TaNaO₂ in R3m, no. 160 / RPA@r2SCAN (remark: doubtful: it includes the strain energy of another functional's geometry) / heat of formation -2.40 eV per atom
CrRh4CuAl2 in P4/mmm / SevenNet-l3i5 (machine-learned potential) / heat of formation -0.60 eV per atom
C₆H₉BF₃NO in P2₁/c, no. 14 / r2SCAN+D3(BJ) / heat of formation -0.81 eV per atom
Zn₃HgBeSe₅ in Imm2, no. 44 / SCAN+rVV10 / heat of formation -0.65 eV per atom
Cd2SeTe in Pmmn / OFR2 / heat of formation -0.45 eV per atom
ZnSr₂H₆ in P3̄m1, no. 164 / HSE06 (remark: doubtful: it includes the strain energy of another functional's geometry) / heat of formation -0.38 eV per atom
Y5ScIn2O2 in Amm2 / LDA (remark: doubtful: it includes the strain energy of another functional's geometry) / heat of formation -1.60 eV per atom
Ta₂NiSe₆ in C2/m, no. 12 / rVV10 / heat of formation -0.59 eV per atom
InCo₈Zr₃ in P3m1, no. 156, FM spin arrangement / r²SCAN / heat of formation -0.21 eV per atom
SnTaHfTe₆ in P3m1, no. 156 / rev-vdW-DF2 / heat of formation -0.37 eV per atom
Ca2RuNbO6 in C2/m / r²SCAN / heat of formation -2.70 eV per atom
Fe₂Ti₂Zr₂As₃ in P1, no. 1 / HSE06 (remark: doubtful: it includes the strain energy of another functional's geometry) / heat of formation -0.54 eV per atom
WIr2Co in I4/mmm / SCAN (remark: doubtful: it includes the strain energy of another functional's geometry) / heat of formation -0.29 eV per atom
Ga₃AgEu in I4mm, no. 107 / GGA-PBEsol (remark: not the ground state) / heat of formation -0.45 eV per atom
TaWS2Te2 in P3m1 / r2SCAN+D3(BJ) / heat of formation -0.57 eV per atom
V₂Bi₃ScO₉ in C2/m, no. 12 / GGA-PBEsol / heat of formation -1.89 eV per atom
Mg4In4Ge in Cm / PET-OMAD-S (machine-learned potential) / heat of formation -0.06 eV per atom
Ba5Sb2OTe in P4/mmm / LDA (remark: doubtful: it includes the strain energy of another functional's geometry) / heat of formation -1.60 eV per atom
Ge3Si5 in Pmm2 / r²SCAN / heat of formation 0.01 eV per atom
FeZr₂Si₃ in P6₃/mmc, no. 194 / HSE06 / heat of formation -0.46 eV per atom
Al₃GaRh₄La₂ in P4̄m2, no. 115 / PET-OMat-S (machine-learned potential) / heat of formation -0.88 eV per atom
Al₃GaP₂As₂ in Cmm2, no. 35 / r²SCAN / heat of formation -0.63 eV per atom
CuMnYAs₂ in I4̄m2, no. 119 / SevenNet-0 (machine-learned potential) (remark: not the ground state) / heat of formation -0.57 eV per atom
FeMn in P6̄m2, no. 187, ordering with P6̄m2 symmetry, 64% of pairs unlike / r²SCAN / heat of formation 0.15 eV per atom
Tl4C2SeS5 in C2 / PET-MAD-S 1.6 (machine-learned potential) / heat of formation -0.16 eV per atom
InCdLiSe₃ in Cm, no. 8 / MACE-MPA-0 (machine-learned potential) / heat of formation -0.80 eV per atom
MoGeO₂ in P3m1, no. 156 / HSE06 (remark: doubtful: it includes the strain energy of another functional's geometry) / heat of formation -1.10 eV per atom
CdAg₂GeS₄ in Pmn2₁, no. 31 / LAK (remark: doubtful: it includes the strain energy of another functional's geometry) / heat of formation -0.54 eV per atom
Na₂CsP in R3m, no. 160 / LDA (remark: doubtful: it includes the strain energy of another functional's geometry) / heat of formation -0.30 eV per atom
Ni₂TiHfGe₄ in P4mm, no. 99 / GGA-PBEsol / heat of formation -0.56 eV per atom
Zr₃PO in R3̄, no. 148 / HSE06 (remark: doubtful: it includes the strain energy of another functional's geometry) / heat of formation -1.61 eV per atom
Ba2CdH6 in I4/mmm / r²SCAN / heat of formation -0.43 eV per atom